[r2SCAN] Y13Gd3O24 (space group P1, No. 1), interstitial Ga: effective volume of one added gallium atom = 18.1 Å^3, change in total magnetization of the cell upon insertion of one Ga atom = -1 Bohr magnetons
[r2SCAN] RhCd8Ag16Si7O32 (space group P1, No. 1): formation energy per atom = -1.3 eV atom⁻¹
[r2SCAN] Hf4C3 (space group R-3m, No. 166), (0001) surface plane: r2SCAN molecular adsorption energy of H2O = -0.84 eV
[r2SCAN] NdMgHg (space group P-62m) (remark: 4f moments left out): net magnetization = 0.0 μ_B/atom
[r2SCAN] In8Mo12O47 (space group P1): largest local moment = 0.63 Bohr magnetons, Js = 0.02 T
[r2SCAN] Ta5ZrC5 (space group C2/m, No. 12): D_calc = 13.03 g/cm^3, E_hull (compound itself excluded from the hull) = 41 meV atom⁻¹, cohesive energy of the solid = 8.34 eV atom⁻¹, density of states at the Fermi level = 0.29 per eV per atom
[r2SCAN] FeCo2B (space group Pnma): net magnetization = 1.4 μ_B/atom
[r2SCAN] zinc-blende CdS (space group F-43m, No. 216): D_calc = 4.73 g/cm^3, E_hull (compound itself excluded from the hull) = -415 meV atom⁻¹, cohesive energy of the solid = 2.81 eV atom⁻¹ [experiment: density = 4.82 g/cm³ (cubic); CdS (P63mc): cohesive energy = 538 kJ/mol, or 2.79 eV per atom (heats of formation)]
[HSE06] GaBiO3 (space group Pcca, No. 54): net magnetization = 0.0 μ_B/atom
[r²SCAN+U] CrHfF6 (space group I4/mmm): cell volume per atom = 17 Å³ per atom
[r2SCAN] AlNi2Gd (space group Pmma, No. 51): D_calc = 7.60 g/cm^3, E_hull (compound itself excluded from the hull) = 34 meV atom⁻¹, cohesive energy of the solid = 4.72 eV atom⁻¹, density of states at the Fermi level = 0.44 per eV per atom
[r2SCAN] SnIrO4 (space group P21/c), (100) surface (remark: may be polar): surface energy σ = 1.8 J/m²
[HSE06] Bi3TaO7 (space group C2221): min[E_CB2(k) − E_CB1(k)] for k near the CBM (HSE06, up to 5 eV) = 0.11 eV
[the study of doping limits (r²SCAN+rVV10, against HSE06's band edges)] Ag2HgSiSe4 (space group Pc): VBM-referenced Fermi energy at the hole-doping limit = 0.38 eV, EC − EF at the n-type doping limit = 0.54 eV
[r2SCAN] Ta3Ni7 (space group P-1), (001) surface, no spin: surface energy σ = 2.8 J/m²
[RPBE] CuAl2-type NiTa2 (space group I4/mcm, No. 140), (110) surface plane: O adsorption energy (RPBE) = -2.43 eV, E_ads of OOH (RPBE) = 1.90 eV, relative adsorption energy Ead(O) − Ead(OOH) at the RPBE level = -4.33 eV